Calculated properties

Within LDA, the (100) surface of SrO3 (Aea2) (11.7 Å film) (remark: doubtful: it includes the strain energy of another functional's geometry) is found to have a surface energy of 0.60 J m⁻².
Within PBEsol, PtCu$_4$Ag (C2/m, monoclinic) is found to have a N(E) within ~0.4 eV of E$_F$ of 0.346 states/eV per atom and a PtCu$_5$–PtAg$_5$ mixing energy (C2/m endmembers as reference) of 18.41 meV atom⁻¹.
Pb replacing Sr (Pb$_{Sr}$) in strontium orthostannate (Cmce, orthorhombic) (1 in every 8 substituted) was studied in SevenNet-l3i5 (machine-learned potential), where its energy of substitution equals 3.77 eV.
Within optB88-vdW, the (100) surface of Fe2ZrSi2 (I4/mmm) (3.8 Å film) is found to have an electron work function of 4.50 eV.
scandium(III) telluride (R-3c, rhombohedral) was studied in PBEsol (remark: doubtful: the gap is so narrow that the bands may be crossed or inverted), where its calculated energy gap equals 0.14 eV.
Within PBEsol, the MoNiB$_2$ (001) surface (Pnma, orthorhombic) (thickness t = 8.9 Å) is found to have an electron work function of 4.65 eV.
the Ru$_2$PtGa$_3$ (100) surface (Cmmm, orthorhombic) (thickness t = 8.4 Å) was studied in WC, where its N(E) within ~0.2 eV of E$_F$ equals 0.628 states/eV per atom.
Within vdW-DF-cx, Sc replacing Ti (Sc$_{Ti}$) in 1T-titanium ditelluride (1 in every 9 substituted) is found to have a N(E) within ~0.4 eV of E$_F$ of 0.441 states/eV per atom.
Within rev-vdW-DF2, ZrMo$_2$Se$_6$ (P-31c, trigonal) is found to have a V/N of 21.4 Å^3/atom.
Within MS2, Fe4Co8Si3Ge (Pm-3m) (remark: doubtful: it includes the strain energy of another functional's geometry) is found to have a formation energy from the elements of -0.40 eV per atom.
the Al$_2$WO$_6$ (11-20) surface (P-31m, trigonal) (thickness t = 4.8 Å) was studied in r²SCAN, where its calculated energy gap equals 3.40 eV.
Within HSE12s, the (110) surface of TiCoAgAl (P4mm) (16.1 Å film) is found to have an electron work function of 4.16 eV.
A neutral Sc monovacancy (V$_{Sc}$) (site 1 of 2) in Sc$_3$Mn$_2$PdGe$_3$ (Amm2, orthorhombic) (36-site supercell, all Δμ = 0 relative to the elemental phases) was studied in PBEsol (remark: not the ground state), where its defect formation enthalpy ΔH$_f$ equals 3.61 eV.
Mn$_3$PtNi$_4$ (Cmmm, orthorhombic) was studied in LDA (remark: doubtful: it includes the strain energy of another functional's geometry), where its formation energy from the elements equals 0.11 eV per atom.
SrRuPb2O6 (P21/c) was studied in PBEsol, where its N(E) within ~0.4 eV of E$_F$ equals 0.374 states/eV per atom, its DOS spin polarization near E$_F$ equals 12.32 % and its highest spin magnetic moment among all atomic sites equals 1.174 Bohr magnetons.
Within PBEsol, the scheelite samarium vanadate (101) surface (thickness t = 9.3 Å) is found to have a magnetic moment of 0.83 μ_B/atom.
zirconium orthosilicate (Pmn2$_1$, orthorhombic) was studied in mBEEF, where its calculated energy gap equals 3.38 eV. When ZrSiO4 (body-centred tetragonal, I41/amd) is measured, the band gap is 6.5 eV (approximate experimental value).
Within r²SCAN, the CoNi$_5$Cu$_4$ (110) surface (P4/mmm, tetragonal) (thickness t = 3.5 Å) is found to have an avg. NN distance r$_{NN}$ of 2.386 Å, a slab thickness d between the centres of the outermost atoms of 1.764 Å and a min. internuclear distance of 2.351 Å.
A neutral B-on-Ru antisite in Mg3Ru3Ga2B (P-62m) (27-atom cell) was studied in HSE06, where its N(E) within ~0.4 eV of E$_F$ equals 0.231 states/eV per atom.
ordered GaSb$_{0.5}$P$_{0.5}$ (Pmc2$_1$, orthorhombic) was studied in BEEF-vdW, where its GaP–GaSb mixing energy (P63mc endmembers as reference) equals 53.10 meV atom⁻¹.
the CaMnF$_6$ (010) surface (C2/m, monoclinic) (thickness t = 11.4 Å) was studied in r²SCAN+rVV10, where its surface energy equals 0.72 J m⁻².
A neutral Te interstitial (Te$_{i}$) in ordered Hf$_{0.2}$Ti$_{0.8}$Se$_{1.6}$Te$_{0.4}$ (P-3m1, trigonal) (supercell of 45 atoms) was studied in rVV10, where its N(E) within ~0.4 eV of E$_F$ equals 0.498 states/eV per atom.
Within HSE06+D3(BJ), a sheet of Hf2VSnSe8 (P2/m) (2 layers) (remark: not the ground state; doubtful: the cells may differ in a second way, such as a distortion that only some of them made, so their differences needn't come from the stated change) is found to have a calculated energy gap of 0.58 eV.
Within r²SCAN+D3(BJ), BiSb$_3$S$_8$ (Cm, monoclinic) is found to have a V/N of 23.8 Å^3/atom.